DFT results

[r2SCAN] amorphous In-Ga-Zn oxide (In:Ga:Zn = 1:4:1), Ga atom (bonded to 5 O; 3.32 Å from the defect) at an O vacancy holding one H (charge -1; as H on metal; the missing O was bonded to 1 In and 2 Ga; nearest metals In at 1.7 Å, Ga at 1.9 Å, Ga at 1.9 Å, Ga at 3.2 Å and Ga at 3.6 Å) (remark: such values missed their lab check; a learned potential made the glass; metals trap two of the electrons, and in HSE06 such forms are almost never as stable as charge +1; the sign means little, as η is near 1): quadrupole interaction constant C_Q of the ⁷¹Ga nucleus = -14.2 MHz, asymmetry ηQ of the quadrupole coupling tensor = 0.95
[HSE06 on r²SCAN geometries] a-Ga-Zn-O (cation ratio Ga:Zn = 5:1), Ga atom (bonded to 4 O at 1.83 to 1.86 Å), sample 4, generated by quenching, no defect introduced (remark: such values missed their lab check; a learned potential made the glass): quadrupole interaction constant C_Q of the ⁷¹Ga nucleus = 9.5 MHz